First-principles data

[r2SCAN+rVV10 with HSE06 band edges] chalcopyrite CdGeAs2 in I-42d, tetragonal, vacancy on the Cd sublattice, in the growth that favours it most: defect formation enthalpy with the Fermi energy at midgap = 1.46 eV
[HSE06] (0 0 1)-oriented triclinic SrCr2P4O14 surface in P-1, triclinic, outermost layer half a plane of SrCr, subsurface O, from the bulk band edges: VBM depth below vacuum = 5.57 eV